Cr₂Fe intermetallic (space group P1̄, triclinic)
functional: r2SCAN
atomic volume: 13 Å^3/atom

platinum silicide Pt₅Si (space group C2/m, monoclinic)
functional: r2SCAN
atomic volume: 15 Å^3/atom

Sc4Hf (space group Cmmm)
functional: r2SCAN
atomic volume: 24 Å^3/atom

magnesium tin selenide MgSn₃Se₄ (space group R3̄m, rhombohedral)
functional: r²SCAN+rVV10
atomic volume: 25 Å^3/atom

C₂₀H₁₈Cr (space group P2₁/c, monoclinic)
functional: r²SCAN+rVV10
atomic volume: 10 Å^3/atom

yttrium osmium phosphide YOs₄P₁₂ (space group Im3̄, cubic)
functional: r2SCAN
atomic volume: 16 Å^3/atom

CrCeOSe₂ (space group C2/m, monoclinic)
functional: r2SCAN
atomic volume: 19 Å^3/atom

barium ytterbium molybdenum oxide BaYb₂Mo₄O₁₆ (space group C2/c, monoclinic)
functional: r2SCAN
atomic volume: 14 Å^3/atom